BEEF-vdW predicts that YbNi₄Zn in No. 216 (remark: 4f moments left out) has a maximum site-projected spin moment of 0.144 μ_B.
r²SCAN gives Ba₂V₂Se₂OF₂ in No. 139 (remark: not the ground state) a unit-cell parameter a of 4.286 Å, a cell parameter along the c axis of 19.00 Å, a calculated density of 5.599 g cm⁻³ and a mean nearest-neighbor separation of 2.497 Å.
r²SCAN predicts that Cs2Rb2K3NaS4 in Fmm2 has a volume of 33.7 Å3/atom.
LDA predicts that Ti₂TaMo₃ in No. 10 has a DOS within ~0.2 eV of EF of 1.141 states/eV per atom.
HSE06 predicts that Sr₂TiNbO₆ in No. 87 (under uniaxial strain of +2% in the [110] direction) has a DOS within ~0.2 eV of EF of 0.192 states/eV per atom.
optB88-vdW gives Sr2NiCu in R3m (remark: doubtful) an average Fermi velocity of 4.086 10⁵ m/s.
GGA-PBEsol predicts that CsLiCdF₆ in No. 149 has a bulk modulus K of 23 GPa.
OFR2 gives ScZrGa in I4mm a DOS within ~0.2 eV of EF of 0.693 states/eV per atom and an average Fermi velocity of 3.403 10⁵ m/s.